{"formula": "Ga7AlAs8", "sg": "F-43m", "case": "Gd on Ga's site, an ordered alloy, on the 24g site with 4 As neighbours at a mean 2.46 Å", "xc": "DD-RSH-CAM", "nearest-neighbour Gd–As distance, charge state 0 [Å]": 2.73, "distance of the Gd atom from the lattice site, charge 0 [Å]": 0.18}